| Crystal | Space group | Case | Method | Result | expt. |
|---|---|---|---|---|---|
| RbLiF2 | C2/c | - | HSE06 | calculated band gap 8.6 eV | - |
| CeNiC2 | Amm2 | - | PBE | formation energy -0.2 eV/atom | - |
| Cd3AsI3 | Pm | - | r2SCAN+rVV10 | density 5.13 g/cm³; energy above competing phases 15 meV/atom; cohesive energy 2.13 eV/atom | - |
| U7Pb2B10 | P-3m1 | - | PBE | density 13.75 g/cm³; energy above competing phases 53 meV/atom; cohesive energy 6.32 eV/atom; states at Fermi level 1.05 per eV per atom | - |
| AcSCl | R-3m | - | HSE06 | calculated band gap 4.3 eV | - |
| IrGeBi3Br2 | Cm | - | PBE | volume 34 Å³/atom | - |
| HfNiAl | P-62m | - | r2SCAN | formation energy -0.7 eV/atom | - |
| FeRhO3 | R3c | - | r2SCAN | formation energy -1.3 eV/atom | - |
| LiMnCl4 | P21212 | - | r2SCAN+U | net magnetic moment 0.7 μB/atom | - |
| TeO2 | P21/c | - | DD-r2SCANH with spin-orbit coupling | excess of the least direct gap over the band gap by DD-r2SCANH 0.00 eV | - |
| K3BiO3 | Cm | no spin | r2SCAN | density 4.03 g/cm³; cohesive energy 3.38 eV/atom | - |
| Y4P3 | R-3m | - | r2SCAN+rVV10 | density 4.27 g/cm³; energy above competing phases 26 meV/atom; cohesive energy 5.60 eV/atom; states at Fermi level 0.29 per eV per atom | - |
| LiFeO2 | Pnnm | - | r2SCAN+U | largest atomic moment 3.94 μB; magnetisation 0.00 T; lead of parallel spins over the best other order -200 meV per magnetic atom | LiFeO2 (tetragonal, I41/amd): ordered moment = 4.5 μB (for Fe, 77 K) |
| AuTlSb | Pnma | - | r2SCAN | net magnetic moment 0.0 μB/atom | - |
| LiCu2O2 | Pnma | - | r2SCAN | net magnetic moment 0.0 μB/atom | - |
| Sr2NiSbO6 | I4/m | - | r2SCAN+U | density 6.17 g/cm³; energy above competing phases 37 meV/atom | - |